Simulation summary

1. C (110) (diamond structure) covered by Cu3Au (111): r2SCAN+rVV10 with HSE06 band edges n-type Schottky barrier 3.97 eV
2. Al on the shared Ga/In sublattice at the interface of TiN(001) with In0.5Ga0.5As(001), 1.44·10¹⁴ at./cm²: DFT-r2SCAN (remark: the Fermi level reaches a band edge; an idealized interface; this method failed its lab check on Si and Ge) electron Schottky barrier height shift, doped minus undoped 0.03 eV
3. chalcopyrite MgGeAs2 (110)/tetragonal Ga2Te5 (101) interface: r2SCAN+rVV10 with HSE06 band edges Ev(film) - Ev(substrate) 0.44 eV, Ec(film) - Ec(substrate) 0.46 eV
4. interface of BiGaO3 with CaTiO3 on SrTiO3(001): a dielectric-dependent hybrid with spin–orbit coupling (remark: this method failed a lab check: barrier for electrons) Ec(second layer) - Ec(first layer) -0.264 eV